Q: What does ωB97X-D3(BJ) give for gaseous TiH (name: titanium monohydride)?
A: The Hirshfeld charge q(Ti) is 0.22 e, the Hirshfeld charge q(H) is -0.22 e, the integrated spin density on the Ti atom (Hirshfeld partitioning) is 2.98 and the integrated spin density on the H atom (Hirshfeld partitioning) is 0.02.

Q: What does ωB97X-D3(BJ) give for gaseous TiCl4(CO)⁺ (doublet, cation of: carbonyltetrachlorotitanium)?
A: The Hirshfeld charge q(Ti) is 0.46 e, the lowest Cl Hirshfeld atomic charge is 0.03 e, the highest q_Hirshfeld among the Cl atoms is 0.13 e, the Hirshfeld charge on the CO ligand is 0.25 e, the integrated spin density on the Ti atom (Hirshfeld partitioning) is 0.00 and the lowest Hirshfeld spin population on a single Cl atom is 0.00.

Q: What does ωB97X-D3(BJ) give for gaseous TiCl3(NCO)⁺ (doublet, cation of: trichloro(isocyanato)titanium)?
A: The Hirshfeld charge q(Ti) is 0.57 e, the lowest Cl Hirshfeld atomic charge is 0.01 e, the highest q_Hirshfeld among the Cl atoms is 0.03 e, the Hirshfeld charge on the isocyanato ligand is 0.37 e, the integrated spin density on the Ti atom (Hirshfeld partitioning) is -0.01 and the lowest Hirshfeld spin population on a single Cl atom is 0.01.

Task: estimate the ωB97X-D3(BJ) result for gaseous Ti(NMe2) (name: (dimethylamido)titanium) (remark: a ground state's spin is unsure).
Answer: Hirshfeld charge q(Ti) 0.23 e, sum of Hirshfeld atomic charges in the dimethylamido ligand -0.23 e, integrated spin density on the Ti atom (Hirshfeld partitioning) 2.93 and Hirshfeld spin population of the NMe2 group 0.07

Q: What does ωB97X-D3(BJ) give for gaseous TiF4(PH3)⁺ (doublet, in loosely held pieces, cation of: tetrafluoro(phosphine)titanium)?
A: The Hirshfeld charge q(Ti) is 0.89 e, the lowest F Hirshfeld atomic charge is -0.20 e, the highest q_Hirshfeld among the F atoms is -0.17 e, the integrated spin density on the Ti atom (Hirshfeld partitioning) is 0.01, the lowest Hirshfeld spin population on a single F atom is 0.00 and the highest Hirshfeld atomic spin density on any F atom is 0.06.

Task: estimate the ωB97X-D3(BJ) result for gaseous TiCl3(NSi2H6) (name: trichloro(disilylamido)titanium).
Answer: Hirshfeld charge q(Ti) 0.46 e, lowest Cl Hirshfeld atomic charge -0.14 e, highest q_Hirshfeld among the Cl atoms -0.11 e and Hirshfeld charge on the disilylamido ligand -0.06 e

Q: What does ωB97X-D3(BJ) give for gaseous TiF2(NH2)⁻ (singlet, anion of: amidodifluorotitanium) (remark: a ground state's spin is unsure)?
A: The Hirshfeld charge q(Ti) is 0.09 e, the per-atom F Hirshfeld charge is -0.37 e and the Hirshfeld group charge q(NH2) of the amido ligand is -0.35 e.

Task: estimate the ωB97X-D3(BJ) result for gaseous Ti(NH3) (name: amminetitanium).
Answer: Hirshfeld charge q(Ti) -0.21 e, Hirshfeld fragment charge of the coordinated ammonia molecule 0.21 e, integrated spin density on the Ti atom (Hirshfeld partitioning) 1.98 and Hirshfeld ρ_spin(NH3) 0.02

Task: estimate the ωB97X-D3(BJ) result for gaseous Ti(NH2)⁻ (triplet, anion of: amidotitanium).
Answer: Hirshfeld charge q(Ti) -0.63 e, Hirshfeld group charge q(NH2) of the amido ligand -0.37 e, integrated spin density on the Ti atom (Hirshfeld partitioning) 1.97 and Hirshfeld spin population ρs(amido) 0.03

Q: What does ωB97X-D3(BJ) give for gaseous Ti(SiMe3)Cl3⁺ (doublet, rearranged, cation of: trichloro(trimethylsilyl)titanium)?
A: The Hirshfeld charge q(Ti) is 0.48 e, the lowest Cl Hirshfeld atomic charge is -0.09 e, the highest q_Hirshfeld among the Cl atoms is 0.06 e, the integrated spin density on the Ti atom (Hirshfeld partitioning) is 0.94, the lowest Hirshfeld spin population on a single Cl atom is -0.01 and the highest Hirshfeld atomic spin density on any Cl atom is 0.03.

Q: What does ωB97X-D3(BJ) give for gaseous TiCl3(NMe2) (name: trichloro(dimethylamido)titanium)?
A: The Hirshfeld charge q(Ti) is 0.43 e, the lowest Cl Hirshfeld atomic charge is -0.18 e, the highest q_Hirshfeld among the Cl atoms is -0.15 e and the sum of Hirshfeld atomic charges in the dimethylamido ligand is 0.07 e.

Task: estimate the ωB97X-D3(BJ) result for gaseous TiCl4(AsH3)⁻ (doublet, anion of: (arsine)tetrachlorotitanium).
Answer: Hirshfeld charge q(Ti) 0.20 e, lowest Cl Hirshfeld atomic charge -0.34 e, highest q_Hirshfeld among the Cl atoms -0.31 e, Hirshfeld charge on the arsine ligand 0.07 e, integrated spin density on the Ti atom (Hirshfeld partitioning) 0.89 and Hirshfeld atomic spin population of each Cl 0.03

Q: What does ωB97X-D3(BJ) give for gaseous TiCl(OH)⁺ (doublet, cation of: chloro(hydroxo)titanium)?
A: The Hirshfeld charge q(Ti) is 1.08 e, the Hirshfeld charge q(Cl) is -0.05 e, the Hirshfeld (stockholder) charge of coordinated OH is -0.03 e, the integrated spin density on the Ti atom (Hirshfeld partitioning) is 1.01, the integrated spin density on the Cl atom (Hirshfeld partitioning) is 0.00 and the Hirshfeld spin population on the hydroxo ligand is -0.01.

Task: estimate the ωB97X-D3(BJ) result for gaseous TiCpH3 (name: (cyclopentadienyl)trihydridotitanium).
Answer: Hirshfeld charge q(Ti) 0.37 e, charge on the Cp moiety from Hirshfeld population analysis 0.11 e and Hirshfeld net atomic charge of each hydrogen atom bonded only to the central titanium atom -0.16 e

Q: What does ωB97X-D3(BJ) give for gaseous Ti(NEtMe)2 (name: bis(ethylmethylamido)titanium)?
A: The Hirshfeld charge q(Ti) is 0.32 e, the Hirshfeld charge on each ethylmethylamido ligand is -0.16 e, the integrated spin density on the Ti atom (Hirshfeld partitioning) is 1.88 and the Hirshfeld spin population on each ethylmethylamido ligand is 0.07.

Q: What does ωB97X-D3(BJ) give for gaseous TiF4 (name: titanium tetrafluoride)?
A: The Hirshfeld charge q(Ti) is 0.84 e and the per-atom F Hirshfeld charge is -0.21 e.

Task: estimate the ωB97X-D3(BJ) result for gaseous TiCl2(NH2)2⁻ (doublet, anion of: diamidodichlorotitanium).
Answer: Hirshfeld charge q(Ti) 0.30 e, per-atom Cl Hirshfeld charge -0.39 e, charge on each amido ligand (Hirshfeld) -0.26 e, integrated spin density on the Ti atom (Hirshfeld partitioning) 0.90, Hirshfeld atomic spin population of each Cl 0.03 and Hirshfeld spin population of each amido (NH₂) group 0.02

Task: estimate the ωB97X-D3(BJ) result for gaseous TiMe⁻ (triplet, anion of: methyltitanium).
Answer: Hirshfeld charge q(Ti) -0.56 e, Hirshfeld charge of the methyl ligand -0.44 e, integrated spin density on the Ti atom (Hirshfeld partitioning) 1.98 and Hirshfeld spin population on the methyl ligand 0.02

Task: estimate the ωB97X-D3(BJ) result for gaseous TiI2 (name: titanium diiodide).
Answer: Hirshfeld charge q(Ti) 0.39 e, per-atom I Hirshfeld charge -0.19 e, integrated spin density on the Ti atom (Hirshfeld partitioning) 1.97 and Hirshfeld atomic spin population of each I 0.01

Task: estimate the ωB97X-D3(BJ) result for gaseous TiF4(NHMe2)⁻ (doublet, anion of: (dimethylamine)tetrafluorotitanium).
Answer: Hirshfeld charge q(Ti) 0.38 e, lowest F Hirshfeld atomic charge -0.39 e, highest q_Hirshfeld among the F atoms -0.35 e, Hirshfeld charge on the dimethylamine ligand 0.08 e, integrated spin density on the Ti atom (Hirshfeld partitioning) 0.89 and lowest Hirshfeld spin population on a single F atom 0.01

Q: What does ωB97X-D3(BJ) give for gaseous TiCp(OH)3⁺ (doublet, cation of: (cyclopentadienyl)trihydroxotitanium)?
A: The Hirshfeld charge q(Ti) is 0.67 e, the charge on the Cp moiety from Hirshfeld population analysis is 0.58 e, the lowest Hirshfeld group charge among the hydroxyl ligands is -0.09 e, the max q_Hirshfeld(OH ligand) is -0.08 e, the integrated spin density on the Ti atom (Hirshfeld partitioning) is 0.01 and the Cp spin population (Hirshfeld) is 0.89.

Task: estimate the ωB97X-D3(BJ) result for gaseous Ti(SiH3)(OMe)3⁻ (doublet, anion of: trimethoxo(silyl)titanium).
Answer: Hirshfeld charge q(Ti) 0.40 e, Hirshfeld partial charge on the silyl ligand -0.40 e, lowest Hirshfeld charge on a single methoxo ligand -0.36 e, highest Hirshfeld charge on a methoxy ligand -0.32 e, integrated spin density on the Ti atom (Hirshfeld partitioning) 0.89 and Hirshfeld-partitioned spin population of the silyl substituent 0.04

Q: What does ωB97X-D3(BJ) give for gaseous Ti(NMe2)2(OH)2⁺ (doublet, cation of: bis(dimethylamido)dihydroxotitanium)?
A: The Hirshfeld charge q(Ti) is 0.66 e, the algebraically smallest sum of Hirshfeld atomic charges over one N(CH₃)₂ ligand is 0.19 e, the max q_Hirshfeld(NMe2 ligand) is 0.37 e, the net charge of each hydroxo group from Hirshfeld population analysis is -0.11 e, the integrated spin density on the Ti atom (Hirshfeld partitioning) is -0.16 and the Hirshfeld spin population per dimethylamido ligand (lowest value) is 0.36.

Task: estimate the ωB97X-D3(BJ) result for gaseous Ti(OiPr)4⁺ (doublet, cation of: tetraisopropoxotitanium (TTIP)).
Answer: Hirshfeld charge q(Ti) 0.65 e, least positive Hirshfeld charge on one isopropoxo ligand -0.03 e, most positive Hirshfeld charge on one isopropoxo ligand 0.41 e, integrated spin density on the Ti atom (Hirshfeld partitioning) 0.00, lowest Hirshfeld spin population on one isopropoxo ligand 0.00 and highest Hirshfeld spin population on one isopropoxo ligand 0.96

Q: What does ωB97X-D3(BJ) give for gaseous TiCl3⁺ (singlet, cation of: titanium trichloride)?
A: The Hirshfeld charge q(Ti) is 0.81 e and the per-atom Cl Hirshfeld charge is 0.06 e.

Q: What does ωB97X-D3(BJ) give for gaseous TiCl3(O2CH)⁺ (doublet, rearranged, cation of: trichloro(formato)titanium)?
A: The Hirshfeld charge q(Ti) is 0.61 e, the lowest Cl Hirshfeld atomic charge is 0.02 e, the highest q_Hirshfeld among the Cl atoms is 0.07 e, the integrated spin density on the Ti atom (Hirshfeld partitioning) is 0.03, the lowest Hirshfeld spin population on a single Cl atom is 0.00 and the highest Hirshfeld atomic spin density on any Cl atom is 0.25.

Task: estimate the ωB97X-D3(BJ) result for gaseous TiMeCl3⁺ (doublet, cation of: trichloro(methyl)titanium).
Answer: Hirshfeld charge q(Ti) 0.56 e, Hirshfeld charge of the methyl ligand 0.38 e, per-atom Cl Hirshfeld charge 0.02 e, integrated spin density on the Ti atom (Hirshfeld partitioning) 0.28, Hirshfeld spin population on the methyl ligand 0.74 and Hirshfeld atomic spin population of each Cl -0.01

Q: What does ωB97X-D3(BJ) give for gaseous TiCl2(NH2)⁻ (triplet, anion of: amidodichlorotitanium)?
A: The Hirshfeld charge q(Ti) is 0.15 e, the per-atom Cl Hirshfeld charge is -0.41 e, the Hirshfeld group charge q(NH2) of the amido ligand is -0.33 e, the integrated spin density on the Ti atom (Hirshfeld partitioning) is 1.88, the Hirshfeld atomic spin population of each Cl is 0.03 and the Hirshfeld spin population ρs(amido) is 0.06.

Task: estimate the ωB97X-D3(BJ) result for gaseous TiCl4⁺ (doublet, cation of: titanium tetrachloride).
Answer: Hirshfeld charge q(Ti) 0.57 e, lowest Cl Hirshfeld atomic charge 0.05 e, highest q_Hirshfeld among the Cl atoms 0.17 e, integrated spin density on the Ti atom (Hirshfeld partitioning) -0.03, lowest Hirshfeld spin population on a single Cl atom 0.01 and highest Hirshfeld atomic spin density on any Cl atom 0.51

Task: estimate the ωB97X-D3(BJ) result for gaseous TiCl3(NEtMe)⁻ (doublet, anion of: trichloro(ethylmethylamido)titanium).
Answer: Hirshfeld charge q(Ti) 0.30 e, per-atom Cl Hirshfeld charge -0.34 e, NMeEt ligand charge (Hirshfeld) -0.26 e, integrated spin density on the Ti atom (Hirshfeld partitioning) 0.90, Hirshfeld atomic spin population of each Cl 0.03 and Hirshfeld spin population (Nα − Nβ) of the N(Et)Me group 0.02

Task: estimate the ωB97X-D3(BJ) result for gaseous TiF3(NH2) (name: amidotrifluorotitanium).
Answer: Hirshfeld charge q(Ti) 0.76 e, per-atom F Hirshfeld charge -0.23 e and Hirshfeld group charge q(NH2) of the amido ligand -0.06 e

Q: What does ωB97X-D3(BJ) give for gaseous TiCpCl2⁻ (triplet, anion of: dichloro(cyclopentadienyl)titanium)?
A: The Hirshfeld charge q(Ti) is 0.16 e, the charge on the Cp moiety from Hirshfeld population analysis is -0.33 e, the per-atom Cl Hirshfeld charge is -0.41 e, the integrated spin density on the Ti atom (Hirshfeld partitioning) is 1.72, the Cp spin population (Hirshfeld) is 0.18 and the Hirshfeld atomic spin population of each Cl is 0.05.